Simulation summary

Hf2WC3 (hafnium tungsten carbide) [P-3m1]
functional: BLYP
density of states within about 0.2 eV of the Fermi level: 0.241 states/eV per atom

CdI2-type ZrTe2
functional: r2SCAN meta-GGA
density of states within about 0.2 eV of the Fermi level: 0.218 states/eV per atom
mean Fermi velocity: 3.939 10⁵ m/s

intermetallic Sc4Zr [I4/m]
functional: HSE06 hybrid DFT
density of states within about 0.2 eV of the Fermi level: 0.957 states/eV per atom
shear modulus (Hill average): 29.55 GPa
Young's modulus (Hill average): 76.37 GPa
elastic constant C11: 95.16 GPa
elastic constant C12: 41.97 GPa
elastic constant C13: 47.76 GPa

Mo2Ru3Al [P4/mmm]
functional: HSE06 hybrid DFT
density of states within about 0.2 eV of the Fermi level: 0.696 states/eV per atom
shear modulus (Hill average): 130.0 GPa
Young's modulus (Hill average): 338.2 GPa
elastic constant C11: 434.3 GPa
elastic constant C12: 169.1 GPa
elastic constant C13: 240.1 GPa

intermetallic NbVMn2 [Fm-3m]
functional: vdW-DF-C09
density of states within about 0.2 eV of the Fermi level: 0.387 states/eV per atom

Ga4PN2Sb [P-4m2]
functional: r2SCAN meta-GGA
density of states within about 0.2 eV of the Fermi level: 0.243 states/eV per atom

BiAuF6 [Fm-3m]
functional: WC
remark: doubtful: a missing or small moment may come from starting with too little spin, or none
density of states within about 0.2 eV of the Fermi level: 0.438 states/eV per atom

BaWAs3 (barium tungsten arsenide) [C2/m]
functional: TM
density of states within about 0.2 eV of the Fermi level: 0.393 states/eV per atom

C49 HfSi2, under 16 GPa pressure
functional: HSE06 hybrid DFT
density of states within about 0.2 eV of the Fermi level: 0.160 states/eV per atom

1T-TiTe2 [P-3m1], +1.5% shear strain between [1-100] and [0001]
functional: rVV10
density of states within about 0.2 eV of the Fermi level: 0.521 states/eV per atom
mean Fermi velocity: 3.702 10⁵ m/s
energy relative to the unstrained cell: 0.299 meV/atom
shear stress: 0.224 GPa

Si2Te [Cmcm], under 8 GPa pressure
functional: HSE06 hybrid DFT
density of states within about 0.2 eV of the Fermi level: 0.134 states/eV per atom

Hf2TaTiN2 (hafnium tantalum titanium nitride) [Amm2], lattice fixed to that of Hf2ZrTiN2
functional: GGA-PBEsol
density of states within about 0.2 eV of the Fermi level: 0.425 states/eV per atom
Drude plasma energy (mean over directions): 3.772 eV
resistivity times mean free path, ρλ (mean over directions): 15.81 10⁻¹⁶ Ω m²